| Compound | Functional | Remark | Shortest bond from adsorbate Zn to surface Co [Å] | Shortest bond from adsorbate Cl to surface Co [Å] | Zn-Cl bond length within the adsorbate [Å] |
|---|---|---|---|---|---|
| ZnCl2 adsorbed on Co(0001) | rev-vdW-DF2 | some starts fell apart, so it may be short-lived | 2.47 | 2.48 | 2.26 |